r²SCAN+D3(BJ)+SOC predicts that the ordered W<sub>0.6</sub>Mo<sub>0.4</sub>Ge<sub>0.4</sub>Si<sub>1.6</sub> (110) surface [C2/m, No. 12] (7.8 Å film) has a work function of 4.52 eV.
HSE06 predicts that the Ag<sub>5</sub>Cu (010) surface [Amm2, No. 38] (7.0 Å film) has a work function of 4.13 eV.
HSE06 predicts that the Mg<sub>3</sub>TiRh<sub>4</sub> (11-20) surface [R-3m, No. 166] (8.7 Å film) has a work function of 4.20 eV.
HSE12s predicts that the Ag<sub>9</sub>Cu (110) surface [Pmmm, No. 47] (4.6 Å film) has a work function of 4.51 eV.
HSE06 predicts that the (100) surface of ScCuB [Cmcm] (6.8 Å film) has a work function of 4.01 eV.
PBEsol gives the FeCo<sub>4</sub>Al<sub>3</sub> (110) surface [P4/mmm, No. 123] (8.0 Å film) a work function of 4.94 eV.
r2SCAN gives the SrLaCu<sub>2</sub>Sb<sub>2</sub> (11-20) surface [P-3m1, No. 164] (6.6 Å film) a work function of 3.29 eV.
vdW-DF-cx predicts that a (100)-oriented slab of CaZn<sub>2</sub>AlSi (about 12 Å thick ({100} on the underlying tetragonal axes), with Ba for the outermost Ca) has a work function of 2.94 eV.
PBEsol gives the BaPtGa<sub>2</sub> (11-20) surface [R-3m, No. 166] (6.4 Å film) a work function of 3.39 eV.
r2SCAN gives the Ti<sub>3</sub>Sb (111) surface [Pm-3m, No. 221] (7.1 Å film) a work function of 4.01 eV.
PBEsol gives the YScIr (001) surface [Pnma, No. 62] (4.3 Å film) a work function of 2.80 eV.
r2SCAN predicts that the (110) surface of VMn2Zn [P4/mmm] (8.2 Å film) (remark: doubtful) has a work function of 4.59 eV.
HSE06 gives the Ta<sub>5</sub>Rh (110) surface [P4/mmm, No. 123] (9.2 Å film) a work function of 4.72 eV.
r2SCAN gives the CdSb<sub>2</sub> (0001) surface [P-3m1, No. 164] (16.4 Å film) a work function of 5.15 eV.
r2SCAN gives the Ca<sub>2</sub>Pd<sub>2</sub>Bi (010) surface [C2/c, No. 15] (8.5 Å film) a work function of 3.49 eV.
PBEsol predicts that the (100) surface of Ca2Ir2In [P4/mbm] (13.7 Å film) has a work function of 3.09 eV.
PBEsol predicts that the (10-10) surface of Ti3Nb3Ge2Si [P-62m] (17.7 Å film) has a work function of 4.20 eV.
HISS gives the (001) surface of Ni4Al [I4/m] (5.3 Å film) a work function of 4.69 eV.
HSE06 predicts that the (110) surface of Y2RuNi [P4/mmm] (7.1 Å film) has a work function of 3.58 eV.
r2SCAN gives the TaIr<sub>2</sub> (010) surface [Cmmm, No. 65] (12.0 Å film) a work function of 5.08 eV.
WC predicts that the NiCu<sub>5</sub> (11-20) surface [P-3m1, No. 164] (6.3 Å film) has a work function of 4.44 eV.
HSE06 predicts that the EuCdSn (10-10) surface [P6<sub>3</sub>mc, No. 186] (4.2 Å film) has a work function of 3.60 eV.
PBEsol gives a neutral Ru vacancy (VRu) in a sheet of RuS (36-atom cell) (remark: doubtful) a work function of 4.73 eV.
HSE06 predicts that the BaMgAgGe<sub>2</sub> (100) surface [I-4m2, No. 119] (4.5 Å film) has a work function of 2.79 eV.
HISS gives the HfNiAuAl (10-10) surface [P-3m1, No. 164] (11.0 Å film) a work function of 3.87 eV.
PBEsol predicts that the LaZnAsN (11-20) surface [P6<sub>3</sub>mc, No. 186] (10.0 Å film) has a work function of 4.14 eV.
r2SCAN gives the BaNiCu<sub>2</sub> (11-20) surface [R3m, No. 160] (8.3 Å film) a work function of 2.74 eV.
LDA predicts that a (110)-oriented slab of Ir<sub>2</sub>CoGe<sub>4</sub> (about 10 Å thick (on the ordered crystal's own axes), with Si for the outermost Ge) has a work function of 5.03 eV.
r2SCAN gives the (110) surface of Ir4PtAl5 [P4/mmm] (6.2 Å film) a work function of 5.05 eV.
HISS predicts that the (100) surface of ZrIrP [Pnma] (13.0 Å film) has a work function of 4.59 eV.
PBEsol gives the Pu<sub>3</sub>Ga (311) surface [Pm-3m, No. 221] (5.4 Å film) (remark: not the ground state) a work function of 3.24 eV.
HSE03 gives the (11-20) surface of RuNiCu2 [R3m] (3.9 Å film) (remark: doubtful: the cells may be in different spin or electronic states, so their differences needn't come from the stated change) a work function of 4.13 eV.